Task: estimate the LAK on r2SCAN geometries result for a Zn atom (bonded to 4 O; to 5 O without the defect; 2.33 Å from the defect) at an O vacancy holding one H (charge -1; as H on metal; the missing O was bonded to 2 In and 2 Zn; nearest metals Zn at 2.1 Å, In at 2.2 Å, In at 2.3 Å, Zn at 2.3 Å and Ga at 3.4 Å) in amorphous InGaZnO4 of low density (5.24 g/cm³) (remark: such values missed their lab check; a learned potential made the glass; it may ionize in a larger cell; metals trap two of the electrons, and in HSE06 such forms are almost never as stable as charge +1).
Answer: quadrupole coupling C_Q of ⁶⁷Zn -28.6 MHz